Simulation summary

* WS2, two-dimensional (2D) nanosheet, bilayer, parallel stacking, S over W: r2SCAN+rVV10 (remark: doubtful) electron affinity 3.98 eV
* GaTe, two-dimensional (2D) nanosheet, two monolayers stacked with a 180° twist, tellurium above gallium: PBE+D3 electron affinity 4.05 eV
* SnS2, two-dimensional (2D) nanosheet, bilayer, parallel stacking, S over Sn: PBE+D3(BJ) electron affinity 5.40 eV
* GaSe, two-dimensional (2D) nanosheet, bilayer, 180° twist, Se above a hollow site: rVV10 electron affinity 4.25 eV